First-principles data

crystal, symmetry, functional, direct absorption onset at α = 1 μm⁻¹ [eV], theoretical E_onset − Eg [eV], direct absorption onset at α = 10 μm⁻¹ [eV], α_dir(589 nm) [per μm], ideal solar cell efficiency for a 0.5 μm thick absorber with direct absorption only [%]
RbAc(SO₄)₂, "P1̄, no. 2", r²SCAN shifted to the HSE06 gap, 8.35, 0.58, 8.55, 0.00, 0.0